Computed values

Within DFT-r2SCAN, Fe2RuGa (space group F-43m) is found to have an interband part of Im ε(ω) at a photon energy of 3 eV of 20 and an interband part of Im ε(ω) at a photon energy of 5 eV of 7.8.
Within DFT-r2SCAN, AcPd$_{2}$Al$_{3}$ (space group P6/mmm, hexagonal) is found to have an interband part of Im ε(ω) at a photon energy of 3 eV of 9.8 and an interband part of Im ε(ω) at a photon energy of 5 eV of 7.5.
Within DFT-r2SCAN, MgNbRh$_{2}$ (space group Fm$\bar{3}$m, cubic) is found to have an interband part of Im ε(ω) at a photon energy of 0.5 eV of 89, an interband part of Im ε(ω) at a photon energy of 0.75 eV of 66, an interband part of Im ε(ω) at a photon energy of 1 eV of 30, an interband part of Im ε(ω) at a photon energy of 1.25 eV of 21, an interband part of Im ε(ω) at a photon energy of 1.5 eV of 17 and an interband part of Im ε(ω) at a photon energy of 2 eV of 13.
Y$_{6}$Pd$_{5}$Cu (space group Cmmm, orthorhombic) was studied in DFT-r2SCAN, where its interband part of Im ε(ω) at a photon energy of 0.5 eV equals 28, its interband part of Im ε(ω) at a photon energy of 0.75 eV equals 9.6, its interband part of Im ε(ω) at a photon energy of 1 eV equals 6.5, its interband part of Im ε(ω) at a photon energy of 1.25 eV equals 8.2, its interband part of Im ε(ω) at a photon energy of 1.5 eV equals 10 and its interband part of Im ε(ω) at a photon energy of 2 eV equals 8.4.
Within DFT-r2SCAN, Ca$_{5}$Mg$_{3}$ (space group I4/mcm, tetragonal) is found to have an interband part of Im ε(ω) at a photon energy of 3 eV of 1.6 and an interband part of Im ε(ω) at a photon energy of 5 eV of 3.1.
Within DFT-r2SCAN, La3RhIn3Ge2 (space group P-62m) is found to have an interband part of Im ε(ω) at a photon energy of 0.5 eV of 9.7, an interband part of Im ε(ω) at a photon energy of 0.75 eV of 14, an interband part of Im ε(ω) at a photon energy of 1 eV of 19, an interband part of Im ε(ω) at a photon energy of 1.25 eV of 23, an interband part of Im ε(ω) at a photon energy of 1.5 eV of 31 and an interband part of Im ε(ω) at a photon energy of 2 eV of 26.
V$_{3}$CoNi$_{4}$ (space group I4/mmm, tetragonal) was studied in DFT-r2SCAN, where its interband part of Im ε(ω) at a photon energy of 0.5 eV equals 66, its interband part of Im ε(ω) at a photon energy of 0.75 eV equals 63, its interband part of Im ε(ω) at a photon energy of 1 eV equals 51, its interband part of Im ε(ω) at a photon energy of 1.25 eV equals 48, its interband part of Im ε(ω) at a photon energy of 1.5 eV equals 45 and its interband part of Im ε(ω) at a photon energy of 2 eV equals 36.
Within DFT-r2SCAN, Rh$_{3}$InGa$_{2}$ (space group P4/mmm, tetragonal) is found to have an interband part of Im ε(ω) at a photon energy of 0.5 eV of 19, an interband part of Im ε(ω) at a photon energy of 0.75 eV of 22, an interband part of Im ε(ω) at a photon energy of 1 eV of 21, an interband part of Im ε(ω) at a photon energy of 1.25 eV of 20, an interband part of Im ε(ω) at a photon energy of 1.5 eV of 19 and an interband part of Im ε(ω) at a photon energy of 2 eV of 15.
L21 Co$_{2}$NbSn was studied in DFT-r2SCAN, where its interband part of Im ε(ω) at a photon energy of 0.5 eV equals 15, its interband part of Im ε(ω) at a photon energy of 0.75 eV equals 10, its interband part of Im ε(ω) at a photon energy of 1 eV equals 7.8, its interband part of Im ε(ω) at a photon energy of 1.25 eV equals 6.3, its interband part of Im ε(ω) at a photon energy of 1.5 eV equals 6.1 and its interband part of Im ε(ω) at a photon energy of 2 eV equals 25.
Within DFT-r2SCAN, LaNi$_{3}$Ge$_{2}$ (space group P6$_{3}$/mmc, hexagonal) is found to have an interband part of Im ε(ω) at a photon energy of 0.5 eV of 64, an interband part of Im ε(ω) at a photon energy of 0.75 eV of 37, an interband part of Im ε(ω) at a photon energy of 1 eV of 24, an interband part of Im ε(ω) at a photon energy of 1.25 eV of 16, an interband part of Im ε(ω) at a photon energy of 1.5 eV of 14 and an interband part of Im ε(ω) at a photon energy of 2 eV of 14.
BaZr$_{2}$S$_{4}$ (space group Cmcm, orthorhombic) was studied in DFT-r2SCAN, where its interband part of Im ε(ω) at a photon energy of 3 eV equals 4.7 and its interband part of Im ε(ω) at a photon energy of 5 eV equals 7.1.
La$_{5}$RhSn$_{2}$ (space group Pbam, orthorhombic) was studied in DFT-r2SCAN, where its interband part of Im ε(ω) at a photon energy of 3 eV equals 12 and its interband part of Im ε(ω) at a photon energy of 5 eV equals 9.0.
Within r2SCAN+rVV10, SrLa$_{2}$MgN (space group P4/mmm, tetragonal) is found to have an interband part of Im ε(ω) at a photon energy of 3 eV of 6.2 and an interband part of Im ε(ω) at a photon energy of 5 eV of 4.4.
HfNiPdZn (space group F$\bar{4}$3m, cubic) was studied in DFT-r2SCAN, where its interband part of Im ε(ω) at a photon energy of 0.5 eV equals 66, its interband part of Im ε(ω) at a photon energy of 0.75 eV equals 68, its interband part of Im ε(ω) at a photon energy of 1 eV equals 33, its interband part of Im ε(ω) at a photon energy of 1.25 eV equals 12, its interband part of Im ε(ω) at a photon energy of 1.5 eV equals 7.5 and its interband part of Im ε(ω) at a photon energy of 2 eV equals 9.1.
Hf$_{2}$Zr$_{7}$ (space group P$\bar{6}$2m, hexagonal) was studied in DFT-r2SCAN, where its interband part of Im ε(ω) at a photon energy of 3 eV equals 15 and its interband part of Im ε(ω) at a photon energy of 5 eV equals 7.5.
Sr$_{2}$Mg$_{7}$ (space group R$\bar{3}$m, rhombohedral) was studied in DFT-r2SCAN, where its interband part of Im ε(ω) at a photon energy of 3 eV equals 5.5 and its interband part of Im ε(ω) at a photon energy of 5 eV equals 1.4.